Simulation summary

| Formula | Space group | System | Functional | Remark | Result |
|---|---|---|---|---|---|
| LaIrGe<sub>2</sub>Si | I4mm | - | hybrid DFT (HSE06) | - | average DOS within approximately ±0.2 eV of the Fermi level 0.250 states/eV per atom |
| Ca<sub>2</sub>Ga<sub>2</sub>Se<sub>5</sub> | P-3m1 | - | PET-MAD-S 1.6+D3(BJ) (machine-learned potential) | - | formation energy from the elements -1.4 eV/atom |
| Ti2GaAl3 | Cmmm | - | DFT (LDA) | - | volume per atom 15 A^3/atom |
| Li2Ga | Cmcm | +2% uniaxial strain along [010] | DFT (PBEsol) | - | wavenumber of the lowest-lying optical phonon at the Brillouin zone centre (negative if imaginary) 76.57 1/cm |
| Ta<sub>5</sub>Ru | C2/m | -3% [010] uniaxial strain | DFT (PBEsol) | without LO-TO splitting | ω<sub>max</sub>(Γ) 204 1/cm |
| Sr<sub>2</sub>ZrTiO<sub>6</sub> | C2/m | - | hybrid DFT (HSE06) | - | calculated minimum direct band gap 4.228 eV |
| Ag<sub>3</sub>BiS<sub>2</sub>Te<sub>2</sub> | C2 | - | DFT (r2SCAN) | - | density 6.075 g cm⁻³; average nearest-neighbour interatomic distance 2.586 Å; unit cell dimension a 13.59 Å; lattice constant b 6.106 Å; lattice parameter c 6.250 Å; lattice angle β of the conventional cell 116.1 ° |
| HfZr2 | P6/mmm | -1.5% biaxial strain in the (0001) plane | DFT (r2SCAN) | - | volume per atom 22 A^3/atom |
| CdPb<sub>2</sub>S<sub>3</sub> | Immm | - | MACE-MPA-0 (machine-learned potential) | - | Voigt–Reuss–Hill shear modulus 16.30 GPa; aggregate Young's modulus Y (VRH) 44.29 GPa; Poisson's ratio (Hill) 0.359; aggregate compressional wave velocity V<sub>P</sub> 3.276 km s⁻¹; isotropic aggregate V<sub>S</sub> 1.536 km s⁻¹; Debye temperature from elastic constants 176.2 K |
| cubic Li<sub>3</sub>Sb | - | +1% biaxial strain parallel to (001) | PBEsol on HSE06 bands+SOC | doubtful: the differences between the cells may be largely numerical noise or rounding | isotropically averaged hole mobility (T = 300 K) 98.30 cm²/(V s); μ<sub>p</sub> (∥ strained plane, avg., 300 K) 99.17 cm²/(V s); out-of-plane hole mobility at 300 K (normal to the strain plane) 96.54 cm²/(V s) |
| H4GeNCl3 | R3 | at 0.5 GPa | r²SCAN+D3(BJ) | - | wavenumber of the lowest-lying optical phonon at the Brillouin zone centre (negative if imaginary) 47.80 1/cm |
| In<sub>4</sub>GaN<sub>3</sub>As<sub>2</sub> | R3m | - | DFT (r2SCAN) | - | average DOS within approximately ±0.2 eV of the Fermi level 0.148 states/eV per atom |